| formula | symmetry | case | theory | four-phonon contribution to the total scattering rate of heat-carrying phonons at room temperature (HSE06) [%] | κ-weighted median phonon MFP (HSE06, BTE, 300 K) [nm] |
|---|---|---|---|---|---|
| rhombohedral Mo2O3 (molybdenum(III) oxide) | R-3c, no. 167 | temperature: 300 | DFT-HSE06 | 12 | 22.1 |